amorphous In-Ga-Zn-O (In:Ga:Zn = 10:1:1), In atom (bonded to 5 O; 3.06 Å from the defect) at interstitial H (charge -1; as H on metal; nearest metals In at 1.7 Å, In at 2.0 Å, In at 3.1 Å, In at 3.5 Å and Ga at 3.7 Å); r2SCAN (remark: such values missed their lab check, which had only other elements; a learned potential made the glass; usually not the lowest form at this charge); ¹¹⁵In quadrupole coupling C_Q (eQV_zz/h): 330 MHz; asymmetry parameter of the nuclear quadrupole interaction: 0.69